Computed values

Crystal, Symmetry, Theory, Atomic volume [Å³ per atom]
ZrMoN2, P-6m2, DFT (PBE), 11.0
B2 IrAl, -, MS2, 13.3